Computed values

| Compound | Symmetry | Functional | Result |
|---|---|---|---|
| Pd2GeSb | P21/c | r2SCAN | EFG tensor eigenvalue Vzz for Ge -8.28 ×10²¹ V/m²; Ge quadrupolar asymmetry parameter ηQ 0.49; absolute value of the nuclear quadrupole coupling constant of germanium 39.2 MHz; highest-frequency Ge NQR line 6.41 MHz; EFG tensor eigenvalue Vzz for Sb 6.29 ×10²¹ V/m²; Sb quadrupolar asymmetry parameter ηQ 1 |
| Ag5Al3 | P1, #1 | r2SCAN | bare plasma frequency ωpl 6.52 eV; r.m.s. Fermi speed 10.8 ×10⁵ m/s; figure of merit ρ0λ 13.1 ×10⁻¹⁶ Ω m²; ħω_p,min 6.16 eV; largest intraband plasma frequency 6.84 eV; ρλ along the most favorable axis 12.4 ×10⁻¹⁶ Ω m² |
| La2Ni9Si | Cmmm, #65 | r2SCAN | total magnetic moment per atom 0.1 μ_B/atom |
| Ag6GaAl5 | C2/m, #12 | r2SCAN | bare plasma frequency ωpl 7.18 eV; r.m.s. Fermi speed 10.3 ×10⁵ m/s; figure of merit ρ0λ 10.4 ×10⁻¹⁶ Ω m²; ħω_p,min 6.24 eV; largest intraband plasma frequency 7.87 eV; ρλ along the most favorable axis 8.70 ×10⁻¹⁶ Ω m² |